DFT results

formula; system; method; remark; segregation energy from a substitutional site in bulk CuAl2 (negative if bound) [eV]
S substituting for Al at the metastable form of the Σ5 (310)[001] symmetric tilt grain boundary in θ-CuAl2; substituting for Al 0.6 Å from the boundary plane, one solute atom per 0.91 nm²; r²SCAN; "not checked against measurements; the solute relaxes over 1 Å off that site"; -0.61